Simulation summary

Formula; Space group; Functional; Heat of formation [eV atom⁻¹]
GaAlBP3; P3m1; GGA-PBEsol; -0.2
Pd2AgSn; P-6m2; r2SCAN+rVV10+SOC; -0.2